* monoclinic HfO2 (space group P21/c), N on O's site next to Nb on Hf's site, charge -1, spin 1/2, on the O site with 4 Hf at a mean 2.20 Å, about C1 symmetry, nucleus: O with 3 Hf at 2.14 to 2.21 Å and 1 Nb at 2.19 Å, 2.19 Å from the atom with the most spin: DD-PBE0 on HSE06 geometries Fermi contact hyperfine coupling a_iso of ¹⁷O 0.68 MHz, anisotropic part b of the ¹⁷O hyperfine interaction (A∥ = a_iso + 2b) -4.35 MHz, eQV_zz/h at the ¹⁷O nucleus -1.36 MHz, site spin magnetisation (Voronoi-cell integration) 0.037 electrons